## Cs₂NaNF₆ [Fm3̄m, cubic], 6 GPa
r²SCAN+D4+SOC results
remark: doubtful
hole effective mass (harmonic mean over directions): 6.685 m0

## double perovskite LiLa₂NbO₆, ε_[001] = +1%, uniaxial
optB88-vdW results
remark: doubtful
hole effective mass (harmonic mean over directions): 2.546 m0

## bismuth sulfochloride (BiSCl) [Pnma, orthorhombic], constrained to the BiSBr lattice
rev-vdW-DF2 results
hole effective mass (harmonic mean over directions): 0.922 m0

## LiSr₂AuO₄ [P4/mmm, tetragonal], ε_biax = +2% in the (001) plane, all other strains zero
TASK results
hole effective mass (harmonic mean over directions): 1.397 m0

## NaLiZnS2 [P3m1], on the lattice of NaLiZnSe2
r²SCAN results
hole effective mass (harmonic mean over directions): 0.794 m0

## HfZr₂S₄Se₂ [P3̄m1, trigonal]
TASK results
hole effective mass (harmonic mean over directions): 0.385 m0
median photon energy hν for optical transitions: 5.266 eV

## Ga2STe2 [Imm2], +0.75% biaxial strain in the (100) plane
DFT-LDA results
hole effective mass (harmonic mean over directions): 0.386 m0

## PPbF₇ [P1̄, triclinic]
HSE results
remark: doubtful
hole effective mass (harmonic mean over directions): 3.649 m0

## GeH₃BCl₅NSi [P2₁/m, monoclinic], 1 GPa
rVV10 results
hole effective mass (harmonic mean over directions): 2.137 m0

## Pb₃Ti₂SnO₉ [Cm, monoclinic], ε_[001] = -3%, uniaxial
GGA-PBEsol results
hole effective mass (harmonic mean over directions): 0.602 m0
E_strained − E_unstrained: 7.647 meV atom⁻¹
tension-positive uniaxial stress: -6.346 GPa

## trimethylamine borane (C₃H₁₂BN) [R3m, rhombohedral], 3 GPa
r²SCAN+D3(BJ) results
remark: doubtful
hole effective mass (harmonic mean over directions): 2.482 m0

## Tl₂NaLaF₆ [I4/m, tetragonal]
GGA-PBEsol results
remark: doubtful
hole effective mass (harmonic mean over directions): 2.484 m0

## Ba₃PbW₂O₆F₈ [P1, triclinic]
GGA-PBEsol results
remark: doubtful
hole effective mass (harmonic mean over directions): 4.086 m0

## HgCoC₄N₄Se₄ [I4̄, tetragonal], ε_biax = +1.6% in the (001) plane, all other strains zero
GGA-PBEsol results
remark: doubtful: it relaxed to a cell whose proportions differ from the given one's by over 8%
hole effective mass (harmonic mean over directions): 2.111 m0
largest local spin magnetic moment μ_spin: 2.257 μB
E_strained − E_unstrained: 0.786 meV atom⁻¹
mean in-plane stress σ_∥ (positive = tensile): 0.343 GPa

## BaAg₂SiTeS₂Se [P1, triclinic]
GGA-PBEsol results
hole effective mass (harmonic mean over directions): 0.335 m0

## C₂H₁₂B₂N₂ [P2₁/c, monoclinic]
DFT-LDA results
hole effective mass (harmonic mean over directions): 1.904 m0